At the ωB97X-D3(BJ) level, the reactant-complex minimum on the gas-phase potential energy surface for Si(OCH₃)₃(CH₂CH₂CH₃) + cyclo[NHSiH₂NHSiH₂] → Si(OCH₃)₂(CH₂CH₂CH₃)(NHSiH₂NHSiH₂OCH₃) (singlet; second reactant: a molecular model of a silazane ring of two Si; surface modeled: silicon nitride) shows a d(Si–O) for the bond formed by the reaction of 2.79 Å and a Mayer bond order (MBO) of the Si–O bond created during the reaction of 0.05.